{"formula": "Ir2NbVO8", "sg": "Pmmm, orthorhombic", "case": "substitutional Cl impurity at the O site (next to 1 Ir and 2 Nb), substituted fraction x = 1/16", "xc": "LDA", "electronic DOS in a window of about ±0.4 eV centered on the Fermi energy [states/eV per atom]": 0.446, "near-E_F spin polarization [%]": 23.49, "net spin magnetic moment per cell [μ_B]": 1.231, "largest single-site spin moment (m_max) [μ_B]": 0.749}